formula & space group & system & method & remark & result \\
\hline
Al$_3$N$_2$P & P3m1, trigonal & substitutional C on the N site ($\mathrm{C_{N}}$) (site 4 of 4), 25% C substitution & MS2 & - & density of states within about 0.4 eV of the Fermi energy 0.121 states/eV per atom \\
Ge6SiC3 & Cm & - & GFN1-xTB (tight binding) & - & density of states within about 0.4 eV of the Fermi energy 0.037 states/eV per atom; Ge$_3$Si$_2$–Ge$_3$C$_2$ mixing energy (Cm endmembers as reference) -15.01 meV atom⁻¹ \\
Re2B & I4/mcm & Cr substituting for Re, 1 in 16 & DFT-LDA & - & density of states within about 0.4 eV of the Fermi energy 0.484 states/eV per atom \\
HfNbCN & R3m, rhombohedral & - & DFT-LDA & - & density of states within about 0.4 eV of the Fermi energy 0.321 states/eV per atom \\
RuIr & R$\bar{3}$m, rhombohedral & substitutional In on the Ir site ($\mathrm{In_{Ir}}$), sublattice concentration 1/16 & DFT (PBE) & - & density of states within about 0.4 eV of the Fermi energy 0.999 states/eV per atom \\
Ta$_2$W$_3$C$_2$N$_3$ & P3m1, trigonal & substitutional H on the N site ($\mathrm{H_{N}}$) (site 1 of 3), 11.1% H substitution & DFT (PBE) & - & density of states within about 0.4 eV of the Fermi energy 0.254 states/eV per atom \\
GeSi3C3Sn & Cm & - & DFT-LDA & - & density of states within about 0.4 eV of the Fermi energy 0.120 states/eV per atom \\
TiGeSi & F222 & - & DFT (PBEsol) & - & density of states within about 0.4 eV of the Fermi energy 0.362 states/eV per atom \\
ordered PdSe$_{0.5}$S$_{1.5}$ & Pc, monoclinic & - & DFT (PBE) & - & density of states within about 0.4 eV of the Fermi energy 0.151 states/eV per atom \\
C14 HfAl$_2$ & - & neutral interstitial B atom ($\mathrm{B_{i}}$), 36-atom host supercell & r2SCAN meta-GGA & - & density of states within about 0.4 eV of the Fermi energy 0.325 states/eV per atom \\
AuSn4 & C2/c & neutral H interstitial, 30-atom cell & DFT (PBE) & - & density of states within about 0.4 eV of the Fermi energy 0.385 states/eV per atom \\
ZnGeO3 & Cm & - & SCAN & doubtful & density of states within about 0.4 eV of the Fermi energy 0.023 states/eV per atom \\
Fe$_2$Pt$_3$Ni$_3$ & P4mm, tetragonal & substitutional Cu on the Ni site ($\mathrm{Cu_{Ni}}$) (next to 4 Fe, 4 Ni and 4 Pt), 16.7% Cu substitution & vdW-DF-cx & - & density of states within about 0.4 eV of the Fermi energy 1.010 states/eV per atom; degree of spin polarisation around E$_F$ -50.00 %; total spin magnetic moment of the cell 17.91 μ_B; maximum atom-resolved spin moment 3.090 μ_B \\
Pt$_3$TeSe$_5$ & Cm, monoclinic & neutral Se vacancy ($\mathrm{V_{Se}}$) (site 5 of 5), 27-atom host supercell & optB88-vdW & - & density of states within about 0.4 eV of the Fermi energy 0.356 states/eV per atom \\
MoSiC$_2$ & P3m1, trigonal & - & rev-vdW-DF2 & - & density of states within about 0.4 eV of the Fermi energy 0.403 states/eV per atom \\
Pd$_3$IrCo$_{12}$ & P$\bar{6}$m2, hexagonal & - & r2SCAN meta-GGA & - & density of states within about 0.4 eV of the Fermi energy 0.767 states/eV per atom; degree of spin polarisation around E$_F$ -61.58 %; maximum atom-resolved spin moment 2.031 μ_B \\